Calculations on an inhibitor layer of butylamine (bound by BuNH2 + OH* → C4H10N* + H2O) on amorphous Al2O3 surface with an OH density of 7.2 nm⁻² (1.11 nm² of surface per supercell) with ωB97M-V//r2SCAN+rVV10 (remark: r2SCAN+rVV10 missed its lab check on layers' densities and losses; one patch of a glass that a learned potential made; some protons have moved; the slab has a lower form) yield an incremental reaction energy per molecule from 0 to 0.9 molecules per nm² of -0.03 eV, an incremental reaction energy per molecule from 0.9 to 1.8 molecules per nm² of -0.50 eV and an incremental reaction energy per molecule from 1.8 to 2.7 molecules per nm² of 0.17 eV.